Calculated properties

Task: estimate the HSE06+D3 result for Kr (Fm-3m) (at 6 GPa).
Answer: calculated energy band gap 9.17 eV
Experiment gives Kr (solid, Fm-3m) at ambient pressure a band gap of 11.61 eV.

Task: estimate the HSEsol result for Sn₂Al₂BaO₈ (P-3).
Answer: calculated energy band gap 4.40 eV

Q: What does DFT-PBEsol give for ordered Sn₀.₀₆₂₅Ge₀.₁₂₅Si₀.₈₁₂₅ (P-42m)?
A: The calculated energy band gap is 0.20 eV.

Task: estimate the vdW-DF result for ordered ZrS₁.₅Se₀.₅ (Fmm2) (P = 16 GPa).
Answer: calculated energy band gap 0.00 eV

Q: What does DFT (LDA) give for C₂N₂ (Pbca) (P = 0.5 GPa)?
A: The calculated energy band gap is 4.68 eV.

Q: What does optPBE-vdW give for TaMo₃S₇Te (Pm)?
A: The calculated energy band gap is 0.00 eV.

Q: What does DFT-HSE06 give for LaCaSe₂ (P4/mmm) (ε_biax = +0.75% in the (001) plane)?
A: The calculated energy band gap is 0.00 eV.

Q: What does rVV10 give for monoclinic benzene (C₆H₆) (P2₁/c) (ε_biax = -1.5% in the (001) plane)?
A: The calculated energy band gap is 4.08 eV.

Q: What does DFT-HSE06 give for Ta₂HfGe₂ (P4/mbm) (ε_[110] = -2%, uniaxial)?
A: The calculated energy band gap is 0.00 eV.

Task: estimate the r2SCAN+D4 result for ordered Mg₀.₂₅Cd₀.₇₅Te (Pc).
Answer: calculated energy band gap 1.55 eV

Task: estimate the DFT-PBEsol result for monoclinic NbInO₄ (ε_[010] = +1.5%, uniaxial).
Answer: calculated energy band gap 3.21 eV

Q: What does WC give for Al₄CuAu₂ (C2/m) (P = 1 GPa)?
A: The calculated energy band gap is 0.00 eV.

Q: What does DFT-r2SCAN give for Hg₃ZnS₂Se₂ (Fmm2) (remark: doubtful: so small a gap may close between the k-points)?
A: The calculated energy band gap is 0.09 eV.

Task: estimate the MS-PBEl result for 1T-VTe2 (P-3m1) (no spin).
Answer: calculated energy band gap 0.00 eV

Task: estimate the r2SCAN0 result for chalcopyrite GaCuSe₂.
Answer: calculated energy band gap 2.23 eV
In experiments on it, the band gap is 1.6 eV.

Task: estimate the DFT-PBEsol result for RuMoTa₄C₂N₄ (Cm) (ε_biax = +1% in the (001) plane).
Answer: calculated energy band gap 0.00 eV

Task: estimate the DFT-PBEsol result for NbS₂H (R3m).
Answer: calculated energy band gap 1.57 eV

Q: What does DFT-HSE06 give for NiHfSr₂O₆ (Fm-3m)?
A: The calculated energy band gap is 2.15 eV.

Task: estimate the DFT-HSE06 result for V₆ZrHfGe₄ (Amm2).
Answer: calculated energy band gap 0.00 eV

Task: estimate the DFT-HSE06 result for half-Heusler BiNiTb.
Answer: calculated energy band gap 0.27 eV

Task: estimate the DFT-HSE06 result for AuTa₅ (C2/m).
Answer: calculated energy band gap 0.00 eV

Task: estimate the SCAN result for Ge4SSeTe2 (R3m) (R3m order with 20% unlike pairs).
Answer: calculated energy band gap 0.41 eV

Task: estimate the DFT-HSE06 result for Zr3Ti3C2N4 (Pmm2) (+2.4% uniaxial strain along [010]).
Answer: calculated energy band gap 0.00 eV

Q: What does mBEEF give for PtNiZr₂ (Pmc2₁)?
A: The calculated energy band gap is 0.00 eV.